Simulation summary

## V₁₀MnCuSi₄ [I4̄2m]
GAM results
remark: doubtful: it includes the strain energy of another functional's geometry
ΔH_mix relative to V₅MnSi₂ (P4̄m2) and V₅CuSi₂ (P4̄m2): -6.642 meV atom⁻¹